First-principles data

BiCrPaO5 [C2/c] by r2SCAN+U → electron DOS effective mass 1.5 m_0, conduction band effective density of states N_c at 300 K 4.4e+19 cm^-3, energy of the next same-spin conduction band above the lowest conduction band 0.98 eV, hole effective mass m_h* 8.0 m_0, valence-band density-of-states effective mass 11 m_0, valence-band effective DOS at 300 K 9.3e+20 cm^-3
KBiPdCl6 [P312] by r2SCAN+rVV10 → electron DOS effective mass 8.4 m_0, conduction band effective density of states N_c at 300 K 6.1e+20 cm^-3, energy of the next same-spin conduction band above the lowest conduction band 0.00 eV, hole effective mass m_h* 18 m_0, valence-band density-of-states effective mass 13 m_0, valence-band effective DOS at 300 K 1.2e+21 cm^-3
C8H8BrNO2 [P2_1] by r2SCAN+rVV10 → electron DOS effective mass 7.9 m_0, conduction band effective density of states N_c at 300 K 5.6e+20 cm^-3, energy separation between the two lowest conduction bands 0.00 eV, hole effective mass m_h* 15 m_0, valence-band density-of-states effective mass 13 m_0, valence-band effective DOS at 300 K 1.2e+21 cm^-3
ordered Mg0.5Cd0.5Te [P3m1] by r2SCAN+rVV10 → electron DOS effective mass 0.15 m_0, conduction band effective density of states N_c at 300 K 1.4e+18 cm^-3, energy separation between the two lowest conduction bands 1.08 eV, hole effective mass m_h* 0.95 m_0, valence-band density-of-states effective mass 1.6 m_0, valence-band effective DOS at 300 K 5e+19 cm^-3
KBa2Ga2F11 [I4/mmm] by r²SCAN → electron DOS effective mass 0.59 m_0, conduction band effective density of states N_c at 300 K 1.1e+19 cm^-3, energy separation between the two lowest conduction bands 1.52 eV, hole effective mass m_h* 13 m_0, valence-band density-of-states effective mass 19 m_0, valence-band effective DOS at 300 K 2e+21 cm^-3
KSeH [R3m] by r2SCAN+rVV10 → electron DOS effective mass 0.34 m_0, conduction band effective density of states N_c at 300 K 5e+18 cm^-3, energy separation between the two lowest conduction bands 2.52 eV, hole effective mass m_h* 1.5 m_0, valence-band density-of-states effective mass 2.5 m_0, valence-band effective DOS at 300 K 9.7e+19 cm^-3
SrCdMn2F8 [Cmmm] by r2SCAN+U → electron DOS effective mass 0.56 m_0, conduction band effective density of states N_c at 300 K 1.1e+19 cm^-3, energy of the next same-spin conduction band above the lowest conduction band 1.98 eV, hole effective mass m_h* 4.2 m_0, valence-band density-of-states effective mass 9.8 m_0, valence-band effective DOS at 300 K 7.7e+20 cm^-3
Cu3(PO4)2·H2O [C2/c] by r²SCAN → electron DOS effective mass 9.6 m_0, conduction band effective density of states N_c at 300 K 7.4e+20 cm^-3, energy of the next same-spin conduction band above the lowest conduction band 0.06 eV, hole effective mass m_h* 9.0 m_0, valence-band density-of-states effective mass 9.5 m_0, valence-band effective DOS at 300 K 7.4e+20 cm^-3
C10H11CrNO2 [P2_1/m] by r2SCAN+rVV10 → electron DOS effective mass 3.9 m_0, conduction band effective density of states N_c at 300 K 2e+20 cm^-3, energy separation between the two lowest conduction bands 0.00 eV, valence-band density-of-states effective mass 25 m_0, valence-band effective DOS at 300 K 3.1e+21 cm^-3, splitting of the top two valence bands 0.00 eV
C10H13N3O7 [P2_1] by r2SCAN+rVV10 → electron DOS effective mass 11 m_0, conduction band effective density of states N_c at 300 K 8.6e+20 cm^-3, energy separation between the two lowest conduction bands 0.00 eV, hole effective mass m_h* 14 m_0, valence-band density-of-states effective mass 8.4 m_0, valence-band effective DOS at 300 K 6.1e+20 cm^-3
KLaTeSe [R3m] by r2SCAN+rVV10 → electron DOS effective mass 1.6 m_0, conduction band effective density of states N_c at 300 K 5e+19 cm^-3, energy separation between the two lowest conduction bands 0.94 eV, hole effective mass m_h* 0.97 m_0, valence-band density-of-states effective mass 1.8 m_0, valence-band effective DOS at 300 K 5.9e+19 cm^-3
Cs2ReO2F4 [C2/m] by r²SCAN → electron DOS effective mass 15 m_0, conduction band effective density of states N_c at 300 K 1.4e+21 cm^-3, energy of the next same-spin conduction band above the lowest conduction band 0.80 eV, energy separation to the opposite-spin conduction band minimum 0.53 eV, hole effective mass m_h* 27 m_0, valence-band density-of-states effective mass 19 m_0
C28H22N8O6 [P-1] by r2SCAN+rVV10 → electron DOS effective mass 11 m_0, conduction band effective density of states N_c at 300 K 9e+20 cm^-3, energy separation between the two lowest conduction bands 0.03 eV, valence-band density-of-states effective mass 19 m_0, valence-band effective DOS at 300 K 2.1e+21 cm^-3, splitting of the top two valence bands 0.00 eV
HfZr2Ni4Bi2Sb2 [I-42m] by r²SCAN → electron DOS effective mass 0.45 m_0, conduction band effective density of states N_c at 300 K 7.7e+18 cm^-3, energy separation between the two lowest conduction bands 0.08 eV, hole effective mass m_h* 0.63 m_0, valence-band density-of-states effective mass 1.8 m_0, valence-band effective DOS at 300 K 6.1e+19 cm^-3
cubic double perovskite Sr2NiMoO6 by r2SCAN+U → electron DOS effective mass 6.0 m_0, conduction band effective density of states N_c at 300 K 3.7e+20 cm^-3, energy of the next same-spin conduction band above the lowest conduction band 0.07 eV, hole effective mass m_h* 2.8 m_0, valence-band density-of-states effective mass 13 m_0, valence-band effective DOS at 300 K 1.2e+21 cm^-3
K2LiAsS4 [Fddd] by r2SCAN+rVV10 → electron DOS effective mass 2.6 m_0, conduction band effective density of states N_c at 300 K 1e+20 cm^-3, energy separation between the two lowest conduction bands 0.24 eV, hole effective mass m_h* 1.6 m_0, valence-band density-of-states effective mass 3.6 m_0, valence-band effective DOS at 300 K 1.7e+20 cm^-3
Dy2HgO4 [C2/m] by r²SCAN → electron DOS effective mass 1.4 m_0, conduction band effective density of states N_c at 300 K 4e+19 cm^-3, energy separation between the two lowest conduction bands 1.59 eV, hole effective mass m_h* 3.3 m_0, valence-band density-of-states effective mass 7.4 m_0, valence-band effective DOS at 300 K 5.1e+20 cm^-3
RbAlTi2O6 [C2/c] by r²SCAN → electron DOS effective mass 5.9 m_0, conduction band effective density of states N_c at 300 K 3.6e+20 cm^-3, energy separation between the two lowest conduction bands 0.46 eV, hole effective mass m_h* 4.8 m_0, valence-band density-of-states effective mass 9.9 m_0, valence-band effective DOS at 300 K 7.9e+20 cm^-3
Sr2YMnS5 [Cmc2_1] by r²SCAN → electron DOS effective mass 4.6 m_0, conduction band effective density of states N_c at 300 K 2.4e+20 cm^-3, energy of the next same-spin conduction band above the lowest conduction band 0.05 eV, hole effective mass m_h* 3.5 m_0, valence-band density-of-states effective mass 3.4 m_0, valence-band effective DOS at 300 K 1.6e+20 cm^-3
C26H28O2S4 [P-1] by r2SCAN+rVV10 → electron DOS effective mass 2.2 m_0, conduction band effective density of states N_c at 300 K 8.1e+19 cm^-3, energy separation between the two lowest conduction bands 1.77 eV, hole effective mass m_h* 1.5 m_0, valence-band density-of-states effective mass 3.1 m_0, valence-band effective DOS at 300 K 1.4e+20 cm^-3
C16H16N2O4Zn [P2/c] by r2SCAN+rVV10 → electron DOS effective mass 4.7 m_0, conduction band effective density of states N_c at 300 K 2.6e+20 cm^-3, energy separation between the two lowest conduction bands 0.00 eV, valence-band density-of-states effective mass 23 m_0, valence-band effective DOS at 300 K 2.8e+21 cm^-3, splitting of the top two valence bands 0.00 eV
C10H7CuN7O [P-1] by r2SCAN+rVV10 → electron DOS effective mass 23 m_0, conduction band effective density of states N_c at 300 K 2.7e+21 cm^-3, energy of the next same-spin conduction band above the lowest conduction band 1.86 eV, valence-band density-of-states effective mass 16 m_0, valence-band effective DOS at 300 K 1.6e+21 cm^-3, splitting between the top valence band and the next same-spin band 0.12 eV
Sr2CuF8 [P-1] by r²SCAN → electron DOS effective mass 12 m_0, conduction band effective density of states N_c at 300 K 1.1e+21 cm^-3, energy of the next same-spin conduction band above the lowest conduction band 0.10 eV, energy separation to the opposite-spin conduction band minimum 0.02 eV, hole effective mass m_h* 3.9 m_0, valence-band density-of-states effective mass 7.5 m_0
As4S4 [C2/c] by r2SCAN+rVV10 → electron DOS effective mass 3.4 m_0, conduction band effective density of states N_c at 300 K 1.6e+20 cm^-3, energy separation between the two lowest conduction bands 0.00 eV, hole effective mass m_h* 1.1 m_0, valence-band density-of-states effective mass 1.1 m_0, valence-band effective DOS at 300 K 2.9e+19 cm^-3